First-principles data

| Formula | System | Functional | Remark | Result |
|---|---|---|---|---|
| (0001) surface of GaN, hydrogen-terminated away from the reaction site | reaction N2H4(g) + Cl* → N2H3* + HCl(g) (exchange with a surface group; the molecule's H atom bonds to the surface group's Cl atom, and the rest of the molecule stays on the surface) at a surface Ga atom, H adatoms at 0.75 per surface atom, one of them on an adjacent Ga, 1.05 nm² cell | r²SCAN+rVV10 | the saddle covers only part of the step | Bader charge of the reacting Ga atom at the transition state 1.66 e; Bader charge of the reacting Cl atom at the transition state -0.64 e; Bader charge of the reacting N atom at the transition state -0.69 e; Bader charge of the reacting H atom at the transition state 0.38 e |
| amorphous InGaZnO4 with 6.9 OH per nm² | reaction OH* + H2O2 → OOH* + H2O (surface group's replacement), 1.16 nm² cell | r²SCAN+rVV10 | one patch of a glass that a learned potential made; charges from the smooth valence density | Bader charge of the reacting Ga atom at the transition state 1.92 e |
| clean GaP(001)-2×4 with heterodimers | reaction PH2C(CH3)3(g) → PHC(CH3)3* + H* (dissociative adsorption; PHC(CH3)3 goes to the Ga atom and H to the P atom) at the two atoms of one dimer (bare Ga and bare P), 2.36 nm² surface cell | r²SCAN+rVV10 | charges from the smooth valence density | Bader charge of the reacting Ga atom at the transition state 0.43 e; Bader charge of the reacting H atom at the transition state 0.04 e |
| clean (110) surface of GaAs | reaction Al(CH3)3(g) → Al(CH3)2* + CH3* (dissociative adsorption; Al(CH3)2 goes to the Ga atom and CH3 to the As atom) at two top atoms that face each other across a trough (bare Ga and bare As), surface cell area 1.35 nm² | r²SCAN+rVV10 | - | Bader charge of the reacting Ga atom at the transition state 0.13 e; Bader charge of the reacting As atom at the transition state -0.51 e; Bader charge of the reacting Al atom at the transition state 2.16 e; Bader charge of the reacting C atom at the transition state -0.22 e |
| GaSb (110) surface, otherwise clean | reaction C2H5* + H* → C2H6(g) (recombinative desorption) at two top atoms that face each other across a trough (Ga-C2H5 and Sb-H), surface cell area 1.58 nm² | r²SCAN+rVV10 | - | Bader charge of the reacting Ga atom at the transition state 0.53 e; Bader charge of the reacting Sb atom at the transition state -0.26 e; Bader charge of the reacting H atom at the transition state 0.03 e; Bader charge of the reacting C atom at the transition state -0.39 e |